Simulation summary

According to r²SCAN+rVV10 with HSE06 band edges, As-site Ge in Mg5Rb2As4 (Cmcm, No. 63) (at (0, 0.27, 0.1), Wyckoff 8f, defect E_form minimized over allowed chemical potentials) has a ΔEf(q = +1) with the Fermi energy at the VBM of 0.82 eV, a ΔEf(q = 0) with the Fermi energy at the VBM of 1.13 eV and a ΔEf(q = -1) with the Fermi energy at the VBM of 1.97 eV.
At the r²SCAN with HSE06 band edges level, interstitial N in c-Zr3N4 (I-43d) (in equilibrium with the phases into which the crystal would decompose) (remark: further charges may be stable) shows a ΔEf(q = +1) with the Fermi energy at the VBM of 3.21 eV, a ΔEf(q = 0) with the Fermi energy at the VBM of 3.80 eV and a ΔEf(q = -1) with the Fermi energy at the VBM of 4.46 eV.
At the r²SCAN+rVV10 with HSE06 band edges level, Ge-site vanadium in GeSiS3 (P2_1/c, No. 14) (growth conditions giving the lowest defect formation energy) (remark: further charges may be stable) shows a ΔEf(q = +3) with the Fermi energy at the VBM of 1.15 eV, a ΔEf(q = +2) with the Fermi energy at the VBM of 0.42 eV, a ΔEf(q = +1) with the Fermi energy at the VBM of 0.39 eV, a ΔEf(q = 0) with the Fermi energy at the VBM of 1.19 eV, a ΔEf(q = -1) with the Fermi energy at the VBM of 3.69 eV and a ΔEf(q = -2) with the Fermi energy at the VBM of 5.85 eV.
At the r²SCAN+rVV10 with HSE06 band edges level, Se-site As in In2TeSe4 (I4/m, No. 87) (growth conditions giving the lowest defect formation energy) shows a ΔEf(q = +1) with the Fermi energy at the VBM of 1.26 eV, a ΔEf(q = 0) with the Fermi energy at the VBM of 1.63 eV and a ΔEf(q = -1) with the Fermi energy at the VBM of 2.32 eV.
At the r²SCAN with HSE06 band edges level, a missing In atom in InLa3O6 (Cmc2_1, No. 36) (growth conditions giving the lowest defect formation energy) (remark: further charges may be stable) shows a ΔEf(q = +2) with the Fermi energy at the VBM of 1.07 eV, a ΔEf(q = +1) with the Fermi energy at the VBM of 2.14 eV, a ΔEf(q = 0) with the Fermi energy at the VBM of 3.40 eV, a ΔEf(q = -1) with the Fermi energy at the VBM of 4.87 eV and a ΔEf(q = -3) with the Fermi energy at the VBM of 8.20 eV.
According to r²SCAN with HSE06 band edges, F vacancy in KHfS2F (P21/m) (in the growth that favours it most) (remark: further charges may be stable) has a ΔEf(q = +1) with the Fermi energy at the VBM of -1.49 eV and a ΔEf(q = 0) with the Fermi energy at the VBM of 1.18 eV.
At the r²SCAN with HSE06 band edges level, Sr on Ag's site in AgCuAl2O4 (P-6m2) (in the growth that favours it most) (remark: further charges may be stable) shows a ΔEf(q = +1) with the Fermi energy at the VBM of 2.86 eV.
According to r²SCAN with HSE06 band edges, Zr on Y's site in Y6WO12 (R-3) (in the growth that favours it most) (remark: further charges may be stable) has a ΔEf(q = +1) with the Fermi energy at the VBM of -3.15 eV and a ΔEf(q = 0) with the Fermi energy at the VBM of 0.23 eV.
At the r²SCAN with HSE06 band edges level, S on Se's site in Na2Se3 (Pnma) (site 4c at 0.25 0.25 0.84, in the growth that favours it most) (remark: further charges may be stable) shows a ΔEf(q = 0) with the Fermi energy at the VBM of 0.07 eV.
At the r²SCAN with HSE06 band edges level, C on As's site in B2AsP (P-4m2) (in the growth that favours it most) shows a ΔEf(q = 0) with the Fermi energy at the VBM of 2.21 eV and a ΔEf(q = -1) with the Fermi energy at the VBM of 2.27 eV.
According to r²SCAN with HSE06 band edges, Zn-site Li in Zn2MgO3 (Imm2, No. 44) (growth conditions giving the lowest defect formation energy) (remark: further charges may be stable) has a ΔEf(q = +1) with the Fermi energy at the VBM of 2.40 eV, a ΔEf(q = 0) with the Fermi energy at the VBM of 1.57 eV and a ΔEf(q = -1) with the Fermi energy at the VBM of 2.50 eV.
According to r²SCAN with HSE06 band edges, interstitial H in CaH2P2O7 (C2/c) (in the growth that favours it most) has a ΔEf(q = +1) with the Fermi energy at the VBM of -2.49 eV.
According to r²SCAN with HSE06 band edges, a missing Tm atom in double perovskite NbTmBa2O6 (growth conditions giving the lowest defect formation energy) has a ΔEf(q = 0) with the Fermi energy at the VBM of 4.03 eV, a ΔEf(q = -1) with the Fermi energy at the VBM of 6.02 eV and a ΔEf(q = -3) with the Fermi energy at the VBM of 7.68 eV.
At the r²SCAN+rVV10 with HSE06 band edges level, Te vacancy in Ga2Te3 (Cc) (site 4a at 0.13 0.42 0.36, in the growth that favours it most) shows a ΔEf(q = 0) with the Fermi energy at the VBM of 1.19 eV, a ΔEf(q = -1) with the Fermi energy at the VBM of 2.10 eV and a ΔEf(q = -2) with the Fermi energy at the VBM of 3.06 eV.
According to r²SCAN with HSE06 band edges, S-site F in SnHgCu2S4 (I-42m, No. 121) (growth conditions giving the lowest defect formation energy) (remark: further charges may be stable) has a ΔEf(q = +1) with the Fermi energy at the VBM of 0.64 eV and a ΔEf(q = -1) with the Fermi energy at the VBM of 2.00 eV.
According to r²SCAN with HSE06 band edges, a Ta-on-Zn antisite in TaZn2N3 (Cmc2_1, No. 36) (assuming phase equilibrium with the bulk decomposition products) has a ΔEf(q = +3) with the Fermi energy at the VBM of -3.70 eV, a ΔEf(q = +2) with the Fermi energy at the VBM of -1.72 eV, a ΔEf(q = +1) with the Fermi energy at the VBM of 0.33 eV, a ΔEf(q = 0) with the Fermi energy at the VBM of 3.38 eV and a ΔEf(q = -1) with the Fermi energy at the VBM of 6.74 eV.
At the r²SCAN+rVV10 with HSE06 band edges level, Li on Cd's site in CdAlSbTe (R3m) (in the growth that favours it most) shows a ΔEf(q = 0) with the Fermi energy at the VBM of 1.11 eV and a ΔEf(q = -1) with the Fermi energy at the VBM of 1.16 eV.
According to r²SCAN with HSE06 band edges, interstitial O in Tm4O7BCl (P2_1/c, No. 14) (growth conditions giving the lowest defect formation energy) has a ΔEf(q = +1) with the Fermi energy at the VBM of 1.93 eV, a ΔEf(q = 0) with the Fermi energy at the VBM of 2.33 eV, a ΔEf(q = -1) with the Fermi energy at the VBM of 4.72 eV and a ΔEf(q = -2) with the Fermi energy at the VBM of 7.42 eV.
At the r²SCAN+rVV10 with HSE06 band edges level, Te vacancy in TiGeTe6 (C2/m) (site 4i at 0.35 0 0.98, in the growth that favours it most) shows a ΔEf(q = -2) with the Fermi energy at the VBM of 1.35 eV.
According to r²SCAN+rVV10 with HSE06 band edges, Ba-site Sr in rock-salt BaTe (Fm-3m, No. 225) (growth conditions giving the lowest defect formation energy) has a ΔEf(q = +2) with the Fermi energy at the VBM of 1.00 eV and a ΔEf(q = 0) with the Fermi energy at the VBM of 0.01 eV.
At the r²SCAN+rVV10 with HSE06 band edges level, Te-site F in ordered AgGaTe1.5Se0.5 (C2, No. 5) (2a site (0, 0.71, 0), most favorable growth conditions for the defect) shows a ΔEf(q = +1) with the Fermi energy at the VBM of 1.18 eV, a ΔEf(q = 0) with the Fermi energy at the VBM of 2.26 eV and a ΔEf(q = -1) with the Fermi energy at the VBM of 2.67 eV.
According to r²SCAN with HSE06 band edges, a missing Rh atom in TaRhSr4O8 (Cmmm, No. 65) (growth conditions giving the lowest defect formation energy) (remark: further charges may be stable) has a ΔEf(q = -2) with the Fermi energy at the VBM of 4.52 eV and a ΔEf(q = -3) with the Fermi energy at the VBM of 5.59 eV.
According to r²SCAN with HSE06 band edges, Se vacancy in ZnAlPSe (R3m) (in the growth that favours it most) (remark: further charges may be stable) has a ΔEf(q = +2) with the Fermi energy at the VBM of -0.14 eV, a ΔEf(q = +1) with the Fermi energy at the VBM of 1.26 eV, a ΔEf(q = 0) with the Fermi energy at the VBM of 2.28 eV, a ΔEf(q = -1) with the Fermi energy at the VBM of 4.62 eV, a ΔEf(q = -2) with the Fermi energy at the VBM of 6.96 eV and a ΔEf(q = -3) with the Fermi energy at the VBM of 10.45 eV.
According to r²SCAN with HSE06 band edges, Ca-site Na in orthorhombic Ca2Si (growth environment most conducive to this defect, lattice site 4c (0.02, 0.25, 0.18)) has a ΔEf(q = 0) with the Fermi energy at the VBM of 0.86 eV and a ΔEf(q = -1) with the Fermi energy at the VBM of 0.87 eV.